1. amorphous Al2O3 with 7.2 OH per nm², Si atom (in a molecule with no bond to the surface; bonded to N and 3 C) of intact adsorbed SiMe3(NEt2), coverage 0.90 per nm²: r2SCAN ΔSCF on r2SCAN+rVV10 geometries (remark: not checked against measurements; one small patch, and a learned potential made the glass; the surface is metastable, as it has a lower form) core-level Si 2p3/2 binding-energy shift (relative to Si bonded to N and 3 C in gaseous SiMe3(NEt2)) -0.08 eV, initial-state part of the Si 2p3/2 shift (relative to Si bonded to N and 3 C in gaseous SiMe3(NEt2)) 0.67 eV, final-state (screening) part of the Si 2p3/2 shift (relative to Si bonded to N and 3 C in gaseous SiMe3(NEt2)) -0.75 eV
2. bare Co(0001) surface, Si atom (in SiH3; bonded to 3 H, and to 3 Co of the surface) of the adsorbed product of the step SiH3(NiPr2) → SiH3* + NiPr2*, surface coverage 1.19 nm⁻²: RPBE ΔSCF on r2SCAN+rVV10 geometries (remark: not checked against measurements; the product may have lower forms) core-level Si 2p3/2 binding-energy shift (relative to Si bonded to 3 H and N in gaseous SiH3(NiPr2), after adding the adsorbate-free surface's work function) -1.85 eV
3. (2×1)-reconstructed Si(100) surface with each dimer atom capped by one F, Si atom (in H8NSi3; bonded to 2 H and N, and to F of the surface) of reacted trisilylamine (split into FH8NSi3 (with F from the slab, with no bond to the surface) and H (on Si)), surface coverage 0.85 nm⁻²: PBEsol ΔSCF on r2SCAN+rVV10 geometries (remark: not checked against measurements; other products may be lower) core-level Si 2p3/2 binding-energy shift (relative to Si bonded to 3 H and N in gaseous SiH3(NSi2H6)) 0.42 eV
4. clean (010) surface of β-Ga2O3, Si atom (bonded to 2 N and 2 C) of intact adsorbed SiMe2(NMe2)2, surface coverage 0.73 nm⁻²: r2SCAN ΔSCF on r2SCAN+rVV10 geometries (remark: not checked against measurements; the surface is metastable, as it has a lower form; at best metastable, as a reacted form is lower) core-level Si 2p3/2 binding-energy shift (relative to Si bonded to 2 N and 2 C in gaseous SiMe2(NMe2)2) 2.12 eV, initial-state part of the Si 2p3/2 shift (relative to Si bonded to 2 N and 2 C in gaseous SiMe2(NMe2)2) 3.18 eV, final-state (screening) part of the Si 2p3/2 shift (relative to Si bonded to 2 N and 2 C in gaseous SiMe2(NMe2)2) -1.06 eV
5. buckled-dimer Si0.5Ge0.5(100)p(2×2) surface without adsorbates, Si atom (bonded to 2 H and 2 I) of intact adsorbed SiH2I2, surface coverage 0.82 nm⁻²: r2SCAN ΔSCF on r2SCAN+rVV10 geometries (remark: not checked against measurements; one random arrangement of the alloy; at best metastable, as a reacted form is lower; less sure, as electrons probably drifted into a level that the hole pulls down) core-level Si 2p3/2 binding-energy shift (relative to Si bonded to 2 H and 2 I in gaseous SiH2I2) -1.18 eV, final-state (screening) part of the Si 2p3/2 shift (relative to Si bonded to 2 H and 2 I in gaseous SiH2I2) -1.98 eV
6. clean AlN(10-10), Si atom (in C5H16NSi2; bonded to N and 2 C, and to N of the surface) of reacted SiMe3(NHSiMe3) (split into C5H16NSi2 (on Al and N) and CH3 (on Al)), surface coverage 0.59 nm⁻²: r2SCAN ΔSCF on r2SCAN+rVV10 geometries (remark: not checked against measurements; other products may be lower) core-level Si 2p3/2 binding-energy shift (relative to Si bonded to N and 3 C in gaseous SiMe3(NHSiMe3)) 0.37 eV, initial-state part of the Si 2p3/2 shift (relative to Si bonded to N and 3 C in gaseous SiMe3(NHSiMe3)) 1.57 eV, final-state (screening) part of the Si 2p3/2 shift (relative to Si bonded to N and 3 C in gaseous SiMe3(NHSiMe3)) -1.20 eV
7. bare monoclinic HfO2(001), Si atom (bonded to 3 Cl and Si) of intact adsorbed Si2Cl6, coverage 0.95 per nm²: PBEsol ΔSCF on r2SCAN+rVV10 geometries (remark: not checked against measurements; the surface is metastable, as it has a lower form; at best metastable, as a reacted form is lower) core-level Si 2p3/2 binding-energy shift (relative to Si bonded to 3 Cl and Si in gaseous Si2Cl6) -1.68 eV
8. bare Cu(111), Si atom (in SiH3; bonded to 3 H, and to 3 Cu of the surface) of the adsorbed product of the step SiH3(NiPr2) → SiH3* + NiPr2*, coverage 1.14 per nm²: RPBE ΔSCF on r2SCAN+rVV10 geometries (remark: not checked against measurements; the product may have lower forms) core-level Si 2p3/2 binding-energy shift (relative to Si bonded to 3 H and N in gaseous SiH3(NiPr2), after adding the adsorbate-free surface's work function) -2.03 eV
9. bare Mo(110) surface, Si atom (in C8H21N2Si; bonded to H and 2 N, and to 4 Mo of the surface) of reacted SiH2(NHtBu)2 (split into C8H21N2Si (on Mo) and H (on Mo)), surface coverage 0.65 nm⁻²: r2SCAN ΔSCF on r2SCAN+rVV10 geometries (remark: not checked against measurements; other products may be lower) core-level Si 2p3/2 binding-energy shift (relative to Si bonded to 2 H and 2 N in gaseous SiH2(NHtBu)2, after adding the adsorbate-free surface's work function) -1.44 eV, initial-state part of the Si 2p3/2 shift (relative to Si bonded to 2 H and 2 N in gaseous SiH2(NHtBu)2, after adding the adsorbate-free surface's work function) 1.68 eV, final-state (screening) part of the Si 2p3/2 shift (relative to Si bonded to 2 H and 2 N in gaseous SiH2(NHtBu)2, after adding the adsorbate-free surface's work function) -3.12 eV